DFT results

InGaZnO₄ in a low-density amorphous state at 4.75 g/cm³, In atom (neighbours O at 2.09, 2.11, 2.14, 2.14 and 2.29 Å; nearest metal Ga at 3.08 Å; 3.05 Å from the defect) at an O vacancy with two H 3.0 Å away (charge +1; as H2; the missing O was bonded to 1 Ga and 2 Zn; the metals nearest to the vacant site are Ga at 1.8 Å, Zn at 2.6 Å, Zn at 2.8 Å, In at 3.1 Å and Ga at 3.7 Å); r2SCAN (remark: not checked against measurements; a learned potential made the glass; the structure isn't a minimum in HSE06; this method's Ga and In couplings were 30 to 70% too small in two measured radicals; the isotropic part lacks core polarization; this form is never the stable one in HSE06); Fermi contact term for ¹¹⁵In: -22.9 MHz; smallest-magnitude principal value of the ¹¹⁵In hyperfine tensor: -20.6 MHz; A_mid(¹¹⁵In) (hyperfine principal value of intermediate magnitude): -23.3 MHz; ¹¹⁵In HFCC (largest-magnitude principal component): -24.8 MHz
amorphous ternary oxide containing indium and gallium in a mole ratio of 1 to 1, In atom (neighbours O at 2.05, 2.05, 2.05 and 2.07 Å; nearest metal Ga at 3.16 Å; 4.93 Å from the defect) at an O vacancy with one H 3.1 Å away (charge 0; as H on metal; the missing O was bonded to 1 In and 2 Ga; the metals nearest to the vacant site are Ga at 1.9 Å, Ga at 2.2 Å, In at 2.2 Å, Ga at 2.6 Å and Ga at 3.5 Å); LAK on r²SCAN geometries (remark: not checked against measurements; a learned potential made the glass; it may ionize in a larger cell; the isotropic part lacks core polarization; this form is never the stable one in HSE06); Fermi contact term for ¹¹⁵In: 66.5 MHz; smallest-magnitude principal value of the ¹¹⁵In hyperfine tensor: 65.9 MHz; A_mid(¹¹⁵In) (hyperfine principal value of intermediate magnitude): 66.1 MHz; ¹¹⁵In HFCC (largest-magnitude principal component): 67.4 MHz